Within r2SCAN meta-GGA, tetragonal LaTi$_2$Zn (P4/mmm) (on the lattice of LaSc2Zn) is found to have a mean distance to the nearest neighbour of 2.964 Å and a mean distance from the Ti site to its 13 nearest neighbours of 3.280 Å. rhombohedral Al$_7$P$_4$As$_2$Sb (R3m) (on the lattice of Ga7P4As2Sb) was studied in HSE06 hybrid DFT, where its theoretical band gap equals 0.59 eV. Within r2SCAN meta-GGA, rhombohedral RbAuF$_6$ (R$\bar{3}$) is found to have a lowest optical phonon at the zone centre (negative if imaginary) of 73.62 cm⁻¹, a mean electronic relative permittivity of 2.450, a long-wavelength refractive index (mean over directions) of 1.565 and a birefringence (extraordinary less ordinary index) of 0.029. rhombohedral Rh$_2$Cu$_3$ (R$\bar{3}$m) was studied in DFT-LDA (remark: doubtful), where its volume equals 12.8 Å³/atom. Within r2SCAN+D3(BJ), rhombohedral BaPbI (R$\bar{3}$m) (+2% uniaxial strain along [11-20]) is found to have a lowest optical phonon at the zone centre (negative if imaginary) of 35.91 cm⁻¹. hexagonal Ca2AgCuAs2 (P-6m2) was studied in SevenNet-0 (machine-learned potential) (remark: without LO-TO splitting), where its top optical phonon equals 205 cm-1. Within EAM (force field), cubic TaNi$_5$ (F$\bar{4}$3m) is found to have a longitudinal speed of sound in a polycrystal of 4.679 km/s, a transverse speed of sound in a polycrystal of 2.398 km/s and an elastic Debye temperature of 350.6 K. trigonal NbMoS$_3$Se (P3m1) was studied in rVV10 (remark: without LO-TO splitting), where its top optical phonon equals 397 cm-1. Within TPSS, trigonal Cu$_2$TiP$_2$ (P$\bar{3}$m1) is found to have a density of states within about 0.2 eV of the Fermi level of 0.208 states/eV per atom. Within r2SCAN meta-GGA, inverse perovskite Ba3PbO (Pm-3m) is found to have an energy of formation of -1.63 eV/atom. Mg3Pb3Se5Te (P3m1) was studied in r2SCAN meta-GGA, where its volume equals 33.0 Å³/atom. tetragonal CuHg$_2$GaTe$_4$ (I$\bar{4}$) was studied in r2SCAN+D3(BJ)-ATM, where its volume equals 30.7 Å³/atom. In2BNSb2 (Cm) was studied in r2SCAN meta-GGA, where its density of states within about 0.2 eV of the Fermi level equals 0.159 states/eV per atom. Within MS1, rhombohedral Ba$_2$CuAu (R3m) is found to have a volume of 38.2 Å³/atom. monoclinic CdAl$_2$Te$_2$Se$_2$ (C2) was studied in DFT (PBEsol), where its bulk modulus equals 34 GPa. Within ωB97X, cubic Na$_3$AsSe$_4$ (I$\bar{4}$3m) is found to have a theoretical smallest direct gap of 6.305 eV. orthorhombic Y$_2$S$_2$Te (Immm) was studied in HSE06 hybrid DFT, where its theoretical smallest direct gap equals 2.899 eV. cubic CaCd$_2$La (Fm$\bar{3}$m) was studied in r2SCAN meta-GGA, where its volume equals 29.1 Å³/atom. MoC (Cmcm) (at 12 GPa) was studied in PET-OMAD-S (machine-learned potential) (remark: without LO-TO splitting), where its top optical phonon equals 590 cm-1. cubic TaCuCo$_4$ (F$\bar{4}$3m) was studied in r2SCAN meta-GGA, where its energy of formation equals -0.02 eV/atom. rhombohedral MgGa$_2$HfO$_6$ (R3) (-1.2% uniaxial strain along [11-20]) was studied in r2SCAN meta-GGA, where its theoretical band gap equals 4.42 eV. tetragonal BaAuGe$_3$ (I4mm) was studied in MACE-MPA-0 (machine-learned potential), where its lowest optical phonon at the zone centre (negative if imaginary) equals 68.24 cm⁻¹. Cs3NaMoWO8 (P3m1) (-1% biaxial strain in the (0001) plane) was studied in r2SCAN meta-GGA, where its strain normal to the (0001) plane equals 0.258 %. tetragonal CaTa$_2$O$_6$ (P4/mmm) was studied in GAM (remark: doubtful), where its hole mass (harmonic mean over directions) equals 1.583 m_e.